Calculated properties

At the PBEsol level, Sn substituting for Sb (next to 1 Ga and 3 In) in In2Ga4AlSb7 in Imm2 (1 in 14) (remark: doubtful: it includes the strain energy of another functional's geometry) shows an energy of substitution of 0.5 eV.
According to PBE0, CdAgKSe2 in P-1, No. 2 has a calculated widest gap in the density of states around EF of 3.292 eV and a calculated gap between the highest occupied and lowest unoccupied levels of 3.292 eV.